Calculations on Mg24HgZn4Ni3O32 (I4/mmm) with r2SCAN+U (remark: the magnetic order is undecided) yield a net spin moment of 0.03 Bohr magnetons per atom.

With the study of a defect (r2SCAN+rVV10, against HSE06's band edges), we obtain for arsenic on the magnesium site in zincblende MgSe a formation energy of the defect with the Fermi level at mid-gap, under growth conditions that favour it of 1.40 eV.

Calculations on ScCo2Ga (Fm-3m) with r2SCAN yield a theoretical density of 7.27 g/cm3, an energy above the lowest-energy combination of other phases of 39 meV atom⁻¹, an E_coh per atom of 4.43 eV per atom and a DOS at EF of 0.42 per eV per atom.

With r2SCAN, against HSE06's band edges, we obtain for zirconium on the niobium site in LiNb3O8 (P2_1/c, No. 14) a donor ionization energy ΔED from the conduction band edge of 3.54 eV, a depth of the deepest CTL from the closest band edge of 1.09 eV, an acceptor ionization energy of 1.09 eV, a classical barrier for nonradiative carrier capture of 1.33 eV and an acceptor PL peak energy of 2.59 eV.

With PBEsol, we obtain for La5AsS4 (I4/mmm, No. 139) a bulk modulus B of 85 GPa.

With r2SCAN, we obtain for a (101)-oriented LiScO2 surface (I4_1/amd, No. 141) a surface energy of 1.05 J/m².

Calculations on Tl4SiS4 (Cc, No. 9) with HSE06 yield a calculated Eg (direct) of 2.83 eV.

With r2SCAN, we obtain for a (015)-oriented FeIr2 surface (Immm, No. 71) an E_vac − EF of 4.98 eV.

With derived from HSE06, and from the study of self-trapping (r2SCAN, with the carrier's self-interaction removed), with any spin-orbit correction, we obtain for Ba2CuO2I (P2_1/m, No. 11) a calculated band gap (including any spin-orbit correction) minus the self-trapped hole level depth of 2.75 eV.

With r2SCAN, we obtain for a (015)-oriented Ca2Rh3P3 surface (Immm, No. 71) a surface energy of 1.08 J/m².

Calculations on Fe4GaAl3 (Pmmm) with r2SCAN yield a site magnetic moment (max.) of 2.51 μB, a magnetisation μ0M of 0.00 T, a modulus of the electron spin polarization P(EF) of 0.00 % and a lowest energy among non-FM spin configurations, referenced to FM of -122 meV per magnetic atom.

With r2SCANh, we obtain for Zn16Ge15SiO48 (R3, No. 146) a calculated energy gap including spin-orbit interaction of 4.34 eV, a theoretical density of 6.26 g/cm3 and an energy above the lowest-energy combination of other phases of 25 meV atom⁻¹.

With r2SCAN, we obtain for Pt2Si (P-62m) a theoretical density of 15.90 g/cm3, an energy above the lowest-energy combination of other phases of 122 meV atom⁻¹, an E_coh per atom of 5.99 eV per atom and a DOS at EF of 0.18 per eV per atom. Measurements on it find a density of 16.271 g/cm³ (β, Fe2P type, X-ray density).

Calculations on arsenic on the silicon site in moissanite-6H (SiC) with the study of a defect (r2SCAN, against HSE06's band edges) yield a formation energy of the defect with the Fermi level at mid-gap, under growth conditions that favour it of 1.56 eV.

With the study of doping limits (r2SCAN, against HSE06's band edges), we obtain for NaSCN (Pnma) an n-type Fermi-level limit below EC of 2.19 eV and a p-type Fermi-level pinning energy above the valence-band maximum of 1.16 eV.

Calculations on a (201)-oriented Hf2NbGe2 surface (P4/mbm, No. 127) with r2SCAN yield a surface energy of 2.03 J/m².

With r2SCAN, we obtain for Sc3BC3 (P4/mmm, No. 123) a ΔEf of -0.68 eV per atom.

Calculations on alpha-Bi2O3 (P2_1/c, No. 14) with DD-RSH-CAM with spin-orbit coupling yield a calculated band gap Eg of 3.61 eV. In experiments on it, the band gap is 2.8 eV (approximate).

Calculations on MoRh6Sn (P4/mmm, No. 123) with r2SCAN yield a bulk modulus B of 251 GPa.

With r2SCAN, we obtain for La2TiN3 (C2/c, No. 15) a net spin moment of 0.00 Bohr magnetons per atom.

With r2SCAN, we obtain for AgZn2InS4 (I-42m, No. 121) a bulk modulus B of 69 GPa.

With r2SCAN, we obtain for a neutral oxygen monovacancy in pyrochlore Er2Ti2O7 (O-rich regime) an E_form of 5.07 eV.

Calculations on Gd3N2Se (P-3m1, No. 164) with r2SCAN (remark: the magnetic order is undecided) yield a site magnetic moment (max.) of 7.00 μB, a magnetisation μ0M of 0.00 T, a modulus of the electron spin polarization P(EF) of 0.00 % and a lowest energy among non-FM spin configurations, referenced to FM of -2 meV per magnetic atom.

With r2SCAN, we obtain for La2Ni3Ge (P-6m2, No. 187) a bulk modulus B of 92 GPa.